First-principles data

Calculations on the reaction AlH(CH3)2* → Al(CH3)2* + H* on Al/Ni-terminated NiAl(110) precovered with 1.2 iPr-amd per nm² (1.64 nm² cell, iPr-amd: N,N'-diisopropylacetamidinate) with rev-vdW-DF2 (remark: this method puts whole depositions too far uphill) yield a reaction energy (each species adsorbed separately) of -0.16 eV.

Calculations on the gas-phase dissociation InCpCl2 → InCl2 + Cp with CCSD(T)//ωB97X-D3(BJ) (remark: not checked against measurements) yield a bond dissociation energy at 0 K of 2.28 eV.

With DFT-r2SCAN, we obtain for Si(Hf)-Si(Hf) in monoclinic HfO2 (charge -2, atom: Si with 4 O at 1.66 to 1.72 Å, part of the defect) a Bader charge of Si (ground state) of 3.15 e.

With r2SCAN on HSE06 geometries, we obtain for Ge(Al)-Si(Al) in 2H-AlN (charge state -1, total spin 1/2, point group approx. Cs) (remark: this charge is never the stable one) a net spin on all the Al atoms of 0.21 electrons, a net spin on all the Ge atoms of 0.44 electrons, a net spin on all the N atoms of 0.34 electrons and a net spin on all the Si atoms of 0.01 electrons.

Calculations on the AbbA AbbA stacking of a parallel GaSe bilayer (compressive normal stress of 8 GPa across the layers, letters run bottom to top, capital letters denote anions) with r2SCAN+rVV10 (remark: not checked against measurements) yield an energy (enthalpy) relative to AbbA BccB stacking of 446.80 meV per unit cell and an interlayer spacing between the facing atomic planes of 3.263 Å.

Calculations on the reaction O-B(NMe2)2* + H2O → O-B(NMe2)(OH)* + HNMe2 (co-reactant's ligand exchange; following O-H* + B(NMe2)3 → O-B(NMe2)2* + HNMe2; the grafted B is bonded to one O of the surface) on α-cristobalite SiO2(101) surface with 4.9 single silanol groups/nm² (calculated in a cell of 1.63 square nanometers) with HSE06-D3(BJ)//r2SCAN+rVV10 with a ωB97M-V cluster correction (remark: r2SCAN+rVV10 missed its lab check on barriers; a lower path may exist) yield an activation barrier (from the adsorbed state) of 0.96 eV, a transition-state energy (relative to the separated reactants) of 0.24 eV and a reverse barrier (from the adsorbed products) of 1.15 eV.

With DFT-r2SCAN, we obtain for an O atom (bonded to 3 Hf at 1.99 to 2.16 Å; 2.7 Å from the defect's centre; 4.4 Å into the monoclinic HfO2(010) from the electrode's outer plane) at H on O's site (1.7 Å into the monoclinic HfO2(010) from the electrode's outer plane) in a stack of m-HfO2(010) sandwiched by Pt(111) electrodes (remark: one small model of the interface) a Bader charge of O (ground state) of -1.32 e and a gain of electrons on the atom with a core hole (in the bands within about 1 eV of the Fermi level) of 0.00.

Calculations on a ferroelectric Pca2_1 Hf0.5Zr0.5O2(001) film sandwiched between Ti-terminated TiN(111) electrodes under short-circuit conditions (8 cation planes thick, ordered alloy, rock-salt TiN strained to fit the film, abrupt single-domain model, polarization counted from cubic fluorite, with 1/2 O removed and 1/2 N added for each outermost cation at its top interface, polarized away from the top interface) with PBEsol on r2SCAN+rVV10 geometries (remark: the same calculation in HSE06 missed its lab check; the film became distorted at an interface) yield an electron barrier (interface that the polarization points away from) of 0.96 eV, an electron barrier (interface that the polarization points toward) of 0.33 eV, a hole barrier (interface that the polarization points away from) of 3.04 eV and a hole barrier (interface that the polarization points toward) of 3.67 eV.